Simulation summary

When TaWCo6 [P-6m2] (ε_biax = +2% in the (10-10) plane) is calculated with DFT (PBE), the magnetization M is 0.28 μB per atom.